Formula & Case & Functional & Remark & Surface energy [J/m²] \\
\hline
α-sodium monouranate (100) surface & 14.2 Å film & r²SCAN+D3(BJ)+SOC & doubtful: it includes the strain energy of another functional's geometry & 0.75 \\